Calculated properties

At the HSE06 hybrid DFT level, the Sb_{Ag} defect (site 1 of 2) in 4H-Ag (sublattice concentration 1/36) shows a density of states within about 0.4 eV of the Fermi level of 0.250 states/eV per atom.

At the HSE06 hybrid DFT level, the neutral v_{V} defect (12-fold site) in V in Pm-3n, cubic (32-atom supercell, elemental reference states) (remark: doubtful: it includes the strain energy of another functional's geometry) shows a formation energy of 2.90 eV.

At the DFT (PBEsol) level, the neutral Bᵢ defect in CuAu₂Te₄ (copper gold telluride) in C2/m, monoclinic (28-atom supercell, elemental reference states) shows a formation energy of 2.25 eV.

At the HSE06 hybrid DFT level, orthorhombic InS (remark: doubtful: the k-points may have missed a band edge, or a crossing of bands) shows a computed widest gap near the Fermi level of 1.883 eV and a computed gap between filled and empty levels of 1.883 eV. When InS (Pnnm) is measured, the band gap is 2.07 eV (β, orthorhombic, indirect).

At the GAM level, the (1 0 0) facet of orthorhombic WP₂ (thickness t = 9.5 Å) shows a density of states within about 0.2 eV of the Fermi level of 0.603 states/eV per atom.

According to rVV10, a nanosheet of Hf₂ZrSnS₈ (hafnium zirconium tin sulfide) in C2/m, monoclinic (layer count 2) has an ionization potential of 6.68 eV.

At the rVV10 level, the Pd_{Mn} defect (next to 6 Al and 6 Mn) in gamma2-Mn₅Al₈ in R3m, rhombohedral (sublattice concentration 1/10) shows a density of states within about 0.4 eV of the Fermi level of 0.781 states/eV per atom, a spin polarisation near the Fermi level of -10.99 %, a net spin moment of the cell of 18.05 μB and a largest spin moment on one atom of 2.437 μB.

At the r2SCAN+SOC level, a neutral Ag vacancy in a sheet of AgBrCl (36-atom cell) shows a work function of 6.79 eV.

According to r2SCAN+D3(BJ), the N_{O} defect in Ca₄OCl₆ in P6₃mc, hexagonal (sublattice concentration 1/4) has a net spin moment of the cell of 1 μB and a largest spin moment on one atom of 0.791 μB.

According to HSE06 hybrid DFT, the (1 0 0) facet of La-Ga-Al compound LaGa₂Al₄ in Cmmm, orthorhombic (thickness t = 10.6 Å) has a density of states within about 0.2 eV of the Fermi level of 0.352 states/eV per atom.

At the r2SCAN0 level, the Sb_{S} defect (next to 1 Pt and 2 Zr) in ZrPt₂S₂Se₄ in Cm, monoclinic (x_Sb = 8.33%) shows a net spin moment of the cell of 1 μB and a largest spin moment on one atom of 0.322 μB.

At the vdW-DF2 level, the neutral V_{Sr} defect (site 2 of 2) in Sr₂CaSnTe₄ (strontium calcium tin telluride) in P2/m, monoclinic (32-atom supercell, elemental reference states) shows a formation energy of 5.28 eV.

According to BLYP, the Sb_{Si} defect in a sheet of SiTe₂ (sublattice concentration 1/8) (remark: doubtful: it includes the strain energy of another functional's geometry) has a substitution energy of 0.55 eV.

At the r2SCAN meta-GGA level, the Ti-Pd-Pt compound Ti₂PdPt in C2/m, monoclinic shows a density of 10.67 g/cm³, a mean distance to the nearest neighbour of 2.708 Å, a lattice constant a of 9.191 Å, a lattice constant b of 5.549 Å, a lattice constant c of 6.661 Å and a β of the conventional cell of 133.3 °.

According to HSE06 hybrid DFT, Sc2GaAlN4 in C2/m has a volume of 10.0 Å³ per atom.

According to SCAN, Sr₂TiSnO₆ (strontium titanium tin oxide) in Fm-3m, cubic has a volume of 12.7 Å³ per atom.